Computed values

* reaction Ru(chd)(CO)3* + O* → Ru(cyclo[CH2CHCHCHCHCH])(CO)3* + OH* on Ru(10-15), chd: 1,3-cyclohexadiene: RPBE//rev-vdW-DF2 (remark: the barrier may be far too high, as the path may not begin at the reactant's lowest pose) E$_{act}$ vs. separately adsorbed reactants 1.45 eV
* reaction Mo(PhEt)2* + O* → Mo(PhEt)* + cyclo[C(CH2CH3)(O)CHCHCHCHCH]* on Mo(110) precovered with 4.6 O per nm², 1.75 nm² cell, PhEt: ethylbenzene: r2SCAN+rVV10//rev-vdW-DF2 (remark: the same calculation in rev-vdW-DF2 missed its lab check on clean surfaces' barriers; only an estimate, as no saddle converged) E$_{act}$ vs. separately adsorbed reactants 1.28 eV
* CH$_{2}$CHCHCH$_{2}$O* + O* → CH$_{2}$CHCHCHO* + OH* on Rh(211): optB88-vdW//rev-vdW-DF2 (remark: the same calculation in rev-vdW-DF2 missed its lab check) E$_{act}$ vs. separately adsorbed reactants 1.31 eV
* the reaction CH3C(O)CHO* + O* → CH3C(O)CO* + OH* on Cu(111): r2SCAN+rVV10//rev-vdW-DF2 (remark: the same calculation in rev-vdW-DF2 missed its lab check) E$_{act}$ vs. separately adsorbed reactants 1.33 eV
* reaction Ir(hfac)* + H* → Ir* + Hhfac* on Ir(211), Hhfac: hexafluoroacetylacetone (enol), hfac: hexafluoroacetylacetonate: RPBE//rev-vdW-DF2 (remark: the saddle is only one stage's, and another may be higher; DFT didn't follow the whole path) E$_{act}$ vs. separately adsorbed reactants 1.60 eV